Calculated properties

At the r2SCAN+U level, Fe$_2$CsO$_4$ (P6$_3$22, No. 182) shows a bulk modulus of 45 GPa. At the r2SCAN level, scandium orthovanadate (P2/c, No. 13) shows a formation energy of -3.1 eV per atom. According to r2SCAN, HfAg$_2$GeO$_5$ (P2$_1$2$_1$2$_1$, No. 19) has a calculated least direct gap of 1.66 eV. According to r2SCAN+U+rVV10, Ni$_2$NdSbO$_6$ (C2/m, No. 12) has a formation energy of -2.0 eV per atom. According to r2SCAN+U, ZrNi$_3$O$_5$ (P4/mmm, No. 123) has a volume of 10 Å³ per atom. In experiments on NbS2 (phase not stated), the formation enthalpy is -356 kJ/mol (298.15 K). According to r2SCAN+rVV10, 3R-niobium(IV) sulfide has a formation energy of -1.2 eV per atom. At the r2SCAN level, MgPtGa (P63/mmc) (remark: with spin-orbit coupling) shows an energy above competing phases of 52 meV/atom. At the r2SCAN level, Al$_2$Au$_2$Zr (I222, No. 23) shows a magnetic moment of 0.0 μB per atom.